Computed values

Q: What does RPBE on rescaled PBEsol geometries give for the Al solute atom at the (111) surface of cobalt (Fm3̄m) (Al substituting for an edge Co atom of the close-packed B-type step (triangular microfacet) on unreconstructed vicinal (332), terrace width 11.3 Å, one Al per 7.3 Å of step)?
A: The atomic magnetic moment of aluminum is 0.1 μ_B.